r²SCAN run on alphaII-VO5P (001) finished: γ_surf = 0.13 J m⁻²
r²SCAN run on Ge in P43212, (101) surface finished: γ_surf = 0.78 J m⁻² [experimental value: Ge (Fd-3m): surface energy 1.06 J/m² ({111} implied)]
r2SCAN+rVV10 run on AlHf4Si (001) in I422 finished: γ_surf = 2.44 J m⁻²
r2SCAN+rVV10 run on InAu2Mg7 (102) in I4/mmm finished: γ_surf = 0.97 J m⁻²
r²SCAN run on AlMnRu2 (110) in Fm-3m finished: γ_surf = 2.64 J m⁻²
r²SCAN run on Tc2N in P63/mmc, (0001) surface finished: γ_surf = 1.63 J m⁻²
r²SCAN run on MgSc2Ge2 (201) in P4/mbm finished: γ_surf = 1.30 J m⁻²
r²SCAN run on Bi4Au3Sm3 (100) in I-43d finished: γ_surf = 0.91 J m⁻²
r²SCAN run on GaNb3N (131) in Cmcm finished: γ_surf = 2.12 J m⁻²
r²SCAN run on NbTaMgBa3O9 (11-20) in P3m1 finished: γ_surf = 1.23 J m⁻²
r²SCAN run on Ba2Ga3Sn in Fmmm, (110) surface finished: γ_surf = 0.73 J m⁻²
r²SCAN run on In2Ba3O6 (001) in I4/mmm finished: γ_surf = 0.67 J m⁻²